According to DD-PBE0 on HSE06 geometries, Tc on Si's site in β-Si3N4 (P63/m) (charge -2, spin 1/2, about C1 symmetry, nucleus: Tc with 5 N at 1.96 to 2.45 Å, part of the defect and with the most spin) has a N↑ − N↓ in the atom's Voronoi cell of 0.733 electrons. At the r2SCAN level, Al on Si's site next to Zr on Si's site in α-quartz SiO2 (P3221) (in its lowest form at each charge) (remark: not checked against measurements) shows a relaxation volume in charge state 0 of 24.4 Å3. At the RPBE on rescaled r2SCAN geometries level, the V_O–P complex in IrO2 (#136) (remark: not checked against measurements) shows a log₁₀(N_vac/N_host) for a trapped P fraction of 0.5 at T = 100 °C of -37.4, a log₁₀(N_vac/N_host) for a trapped P fraction of 0.5 at T = 400 °C of -20.8 and a log₁₀(N_vac/N_host) for a trapped P fraction of 0.5 at T = 800 °C of -13.2. At the HSE06 level, a complex of a substitutional Mg impurity at the Al site and a substitutional Zn impurity at the Al site in w-AlN (charge 0, spin 1, about Cs symmetry, nucleus: Al with 4 N at 1.88 to 1.89 Å, 1.88 Å from the atom with the most spin, mean of 2 alike) shows an e²qQ/h of ²⁷Al of 2.72 MHz, an asymmetry of the EFG tensor of 0.83, a N↑ − N↓ in the atom's Voronoi cell of -0.002 electrons, an integrated s spin density inside the atomic PAW sphere of -0.003 electrons, a p contribution to the site's PAW-sphere spin magnetisation of -0.005 electrons and a Nd↑ − Nd↓ in the atom's PAW sphere of 0.004 electrons. According to HISS, an interfacial N dangling bond backed by three Ga, with F added, in SiO2 on the polar faces of GaN (distance from interface 2 1.0 Å, within GaN, (000-1) N-face in contact with SiO2) (remark: one site in one model; the site was built around H, so may be tight; a lower structure may be missing; not checked against measurements) has a detachment energy of fluorine as a free atom, with the charge state staying at 0 of 1.93 eV and an energy cost of removing the bound F as a free atom with the Fermi energy at the valence band edge Ev of GaN of 1.93 eV. According to RPBE//rev-vdW-DF2, the reaction Ru(tmm)(CO)3* → Ru(tmm)(CO)2* + CO* on Ru(0001) precovered with 7.5 CO per nm² (1.59 nm² cell, tmm: trimethylenemethane) (remark: an earlier saddle may be higher; the reactant is unbound in this method, so this means little) has an intrinsic activation energy of the surface step, from the adsorbed reactant of 0.09 eV. At the r2SCAN level, a complex of a substitutional Be impurity at the Si site and a F interstitial defect in 4H-SiC (#186) (4H polytype, charge -1, on the Si site with 4 C at 1.89 to 1.90 Å, atom: C with 1 F at 1.46 Å and 3 Si at 1.86 to 1.88 Å, 1.5 Å from the defect) shows a QTAIM atomic charge of C in the ground state of -1.51 e and a C Bader charge variation ΔQ with respect to the perfect lattice of 1.22 e. At the PBEsol ΔSCF on r2SCAN geometries level, a complex of a substitutional Hf impurity at the Ga site and a substitutional In impurity at the Ga site in monoclinic Ga2O3 (charge +1, on the Ga site with 6 O at 1.94 to 2.07 Å, atom: O with 2 Ga at 1.88 to 2.12 Å, 1 Hf at 2.15 Å and 1 In at 2.19 Å, 2.1 Å from the defect) (remark: such values missed their lab check) shows a ΔEB(O 1s) relative to the same site in the perfect lattice of 0.38 eV and an O 1s BE shift referenced to the mean over O sites in the pristine host of 0.49 eV. According to LAK on r2SCAN geometries, an In atom (bonded to 6 O at 2.10 to 2.36 Å) in In2O3 in the amorphous phase (undefected host, quenched structure no. 5) (remark: such values missed their lab check, which had only other elements; a learned potential made the glass) has a nuclear quadrupole interaction constant C_Q(¹¹⁵In) of 255 MHz. According to binary-encounter-Bethe (BEB) theory on G0W0 levels//ωB97X-D3(BJ), gaseous Si(NMe2)2(NEtMe) (name: bis(dimethylamido)(ethylmethylamido)silicon) (remark: this method missed its lab check) has a peak electron-impact total ionization cross section (TICS) of 32.8 Å². At the LAK on r2SCAN geometries level, an O atom (bonded to 1 In, 2 Ga and 1 Zn; 2.90 Å from the defect) at two interstitial H from a split H2 (charge 0; as one H on metal and a hydroxyl; the metals nearest to either H are Zn at 1.6 Å, Ga at 2.4 Å, Zn at 2.5 Å, Ga at 2.6 Å and Zn at 2.7 Å) in amorphous InGaZnO4 of low density (5.53 g/cm³) (remark: such values missed their lab check; a learned potential made the glass) shows a C_Q(¹⁷O) of -2.43 MHz. At the r2SCAN level, dissolved Ge in ZrSi2 (Cmcm) (rich limits set by the pure elements or spontaneous vacancies, ignoring other compounds) (remark: this method missed its lab check) shows an equilibrium activation energy Q for diffusion via Si vacancies in the Zr-rich limit, measured from its lowest-energy site of 1.25 eV and an equilibrium activation energy for diffusion by the Si vacancy mechanism, relative to its most stable site (Si-rich limit) of 2.04 eV.